DFT results

formula & symmetry & system & method & result \\
\hline
Ni$_4$Pd$_3$PtSi$_8$ & Pm, No. 6 & Al substitutional on Ni (AlNi) (10-fold site), 1 out of 8 & HSE06 & ΔE$_{sub}$ 2.23 eV \\
In2GaP2Sb & Cm & (010) surface, 6.3 Å film & r2SCAN & computed minimum vertical band gap 1.054 eV \\